First-principles data

NdMn₆Ge₆ (P6/mmm) by r²SCAN → theoretical density 7.78 g cm⁻³, signed distance to the hull of all other phases (positive above) 90 meV per atom, total density of states (TDOS) at E_F 0.35 per eV per atom